compound; symmetry; functional; remark; reciprocal of the direction-averaged inverse hole effective mass [m₀]
HfTi2C3; P3m1, No. 156; HSE06; doubtful; 0.806